Calculated properties

According to rVV10, N on the S site (NS) in rhombohedral Zr$_2$PS$_2$ (R$\bar{3}$m) (1 of 14 replaced) has an average DOS within approximately ±0.4 eV of the Fermi level of 0.289 states/eV per atom.

At the r2SCAN+D3(BJ) level, a sheet of SnZnTe2 (P63mc) (1 layer) shows an average nearest-neighbor distance of 2.707 Å, a z$_{max}$ − z$_{min}$ of the atomic positions of 5.051 Å and an a of 4.274 Å.

At the PBEsol level, In on the Al site (InAl) in beta-Mn-type Mo$_3$Al$_2$C (1 of 8 replaced) shows an average DOS within approximately ±0.4 eV of the Fermi level of 0.656 states/eV per atom.

At the PBEsol level, triclinic LaAu$_3$Ge (P1) shows an average DOS within approximately ±0.4 eV of the Fermi level of 0.443 states/eV per atom.

According to PBEsol, a neutral Zr-on-Sn antisite (ZrSn) in hexagonal Zr$_6$RuSn$_2$ (P$\bar{6}$2m) (pure-element reservoirs, 27-atom supercell) has an E$_f$ of 1.84 eV.

According to PET-OMat-S (machine-learned potential), the (100) surface of tetragonal Ag$_8$Sb (I4/mmm) (17.4 Å slab) has a surface energy of 0.79 J m⁻².

According to PBEsol, a sheet of MnAsS4 has a work function of 5.52 eV.

At the HSE06 level, the (10$\bar{1}$0) surface of trigonal AuCu$_2$InSn$_4$ (P$\bar{3}$m1) (11.3 Å slab) shows an average DOS within approximately ±0.2 eV of the Fermi level of 0.291 states/eV per atom.

According to r2SCAN, Li on the Ru site (LiRu) in orthorhombic RuB$_2$ (1 of 8 replaced) has a substitution energy of 2.29 eV.

At the r2SCAN level, the (001) surface of orthorhombic NbNiAs (Pnma) (14.4 Å slab) shows a surface energy of 1.83 J m⁻².

At the PBEsol level, a neutral In-site vacancy (VIn) (site 1 of 4) in tetragonal SrMg$_2$In$_9$ (P4/mmm) (24-site supercell) shows an average DOS within approximately ±0.4 eV of the Fermi level of 0.445 states/eV per atom.

At the r2SCAN+SOC level, monoclinic Sr$_2$PdAg (P2$_1$/m) (remark: doubtful: it includes the strain energy of another functional's geometry) shows a formation enthalpy of -0.46 eV atom⁻¹.

According to r2SCAN+SOC, the (100) surface of monoclinic ordered Ta$_{0.5}$Nb$_{0.5}$Ge$_2$ (C2/m) (8.5 Å slab) has an average DOS within approximately ±0.2 eV of the Fermi level of 0.400 states/eV per atom.

According to HSE06, a sheet of monoclinic Pb$_2$CdO$_2$I$_2$ (C2/m) (layer number N = 1) (remark: doubtful) has a hole conductivity effective mass (directional harmonic mean) of 0.734 m₀.

At the r2SCAN level, Ru on the Fe site (RuFe) (6-fold site) in trigonal La$_2$Fe$_3$ (P$\bar{3}$m1) (1 of 18 replaced) shows an a of 4.149 Å, a unit cell dimension c of 8.193 Å, a ⟨d$_{NN}$⟩ (dopant site, 6-fold coordination) of 2.484 Å and a relative change in mean atomic volume of 1.322 %.

According to rVV10, a sheet of CoAlCl6 (C2) (2 layers) has a VBM depth below vacuum of 7.04 eV.